DFT results

[PET-MAD-S 1.6 (machine-learned potential)] intermetallic Ag₅Li₃ (space group P4/mmm): Voigt–Reuss–Hill shear modulus = 20.64 GPa, isotropic Young's modulus in the Voigt–Reuss–Hill (VRH) scheme = 52.57 GPa, C11 = 74.39 GPa, C12 = 19.88 GPa, C13 = 30.79 GPa, C33 = 43.54 GPa
[PET-OMat-S (machine-learned potential)] lanthanum iron iridium silicide (LaFeIrSi₂) (space group F222), F222 order: Voigt–Reuss–Hill shear modulus = 85.50 GPa, isotropic Young's modulus in the Voigt–Reuss–Hill (VRH) scheme = 209.4 GPa, frequency of the highest optical mode at Γ in the computed cell = 410.7 cm⁻¹, energy relative to the I4̄m2 ordering = -6.019 meV/atom, Hill-averaged Poisson ratio = 0.225, speed of sound (longitudinal, polycrystalline) = 5.287 km/s